Simulation summary

Compound	Space group	Theory	Result
Sr-Pd-Cu-Ga compound SrPdCu₂Ga	#44	DFT (r2SCAN)	mean Bader atomic volume of strontium 18.2 Å³; mean Bader atomic volume of palladium 22.1 Å³; mean Bader atomic volume of copper 17.4 Å³; mean Bader atomic volume of gallium 18.3 Å³
Ti2ZnC	R-3m	DFT (r2SCAN)	mean atomic volume 13.5 Å³ per atom